r²SCAN gives PbTi₂SnO₆ in No. 123 (at 4.5 GPa) a dilatation ΔV/V of -2.202 %.

PBE predicts that BaCaF₂Cl₂ in No. 166 (at 2 GPa) has a dilatation ΔV/V of -6.641 %.

PBEsol predicts that Cd5S3Se2 in R3m (at 8 GPa) has a dilatation ΔV/V of -10.25 %.

rev-vdW-DF2 predicts that MoVP₂I₂ in No. 187 (at 1 GPa) has a dilatation ΔV/V of -3.063 %.

PBEsol gives γ-TiCu in No. 129 (at 4 GPa) a dilatation ΔV/V of -2.564 %.

rev-vdW-DF2 gives CrTaS₄ in No. 187 (at 0.5 GPa) a dilatation ΔV/V of -1.095 %.

rev-vdW-DF2 gives ZnSn3O4 in P4mm (at 0.5 GPa) a dilatation ΔV/V of -2.285 %.

PBE gives TaSbO₅ in No. 107 (at 20 GPa) a dilatation ΔV/V of -15.73 %.

r²SCAN gives Mo₂Ru₂CN₃ in No. 156 (at 12 GPa) a dilatation ΔV/V of -4.566 %.

PBE+D3(BJ) predicts that SnSbF in No. 187 (at 8 GPa) has a dilatation ΔV/V of -8.975 %.

r²SCAN predicts that HfNb₅CN₅ in No. 156 (at 4 GPa) has a dilatation ΔV/V of -1.528 %.

PBEsol predicts that Fe₆GaSn in No. 123 (at 15 GPa) has a dilatation ΔV/V of -6.465 %.

PBEsol predicts that lanthanum lutetium oxide (LaLuO₃) in No. 167 (at 16 GPa) has a dilatation ΔV/V of -8.994 %.

LDA gives CoSb6Te2 in P-62m (at 2 GPa) a dilatation ΔV/V of -3.331 %.

PBE predicts that Cu₂InAlO₄ in No. 164 (at 3 GPa) has a dilatation ΔV/V of -2.213 %.

PBEsol predicts that Pb₂HfZrO₆ in No. 123 (at 3 GPa) has a dilatation ΔV/V of -1.635 %.

PBE gives Pd₄GeSi in No. 187 (at 6 GPa) a dilatation ΔV/V of -3.459 %.

PBE predicts that Ti₆AlSiC₄ in No. 187 (at 2 GPa) has a dilatation ΔV/V of -1.146 %.

PBEsol gives Te₂MoO₉ in No. 164 (at 6 GPa) a dilatation ΔV/V of -2.753 %.

LDA predicts that sodium thiophosphate (Na₃PS₄) in No. 114 (at 6 GPa) has a dilatation ΔV/V of -12.91 %.

PBEsol gives Sr2HfSnO6 in P4/mmm (at 4 GPa) a dilatation ΔV/V of -2.252 %.

rev-vdW-DF2 predicts that AlBN₂ in No. 156 (at 8 GPa) has a dilatation ΔV/V of -3.358 %.

PBE predicts that Cd₂HgS₂Se in No. 156 (at 2 GPa) has a dilatation ΔV/V of -3.660 %.

r²SCAN predicts that hexagonal potassium antimonide (at 2 GPa) has a dilatation ΔV/V of -11.12 %.

rev-vdW-DF2 gives GeSi₃C₃Sn in No. 156 (at 4.5 GPa) a dilatation ΔV/V of -4.761 %.

r²SCAN gives Hf₃Nb₂N₅ in No. 166 (at 3 GPa) a dilatation ΔV/V of -0.977 %.

PBEsol predicts that Ag₂CuAl in No. 123 (at 8 GPa) has a dilatation ΔV/V of -5.281 %.

PBE+D3(BJ) predicts that Ga2B4N5As in P3m1 (at 0.5 GPa) has a dilatation ΔV/V of -1.259 %.

PBE gives YSbTe₄ in No. 187 (at 1.5 GPa) a dilatation ΔV/V of -4.697 %.

PBE predicts that ZrTi2MoN4 in R3m (at 1.5 GPa) has a dilatation ΔV/V of -0.534 %.

PBE gives MgZnO₂ in No. 156 (at 10 GPa) a dilatation ΔV/V of -6.821 %.

PBE gives Co₇GeSi in No. 156 (at 9 GPa) a dilatation ΔV/V of -4.009 %.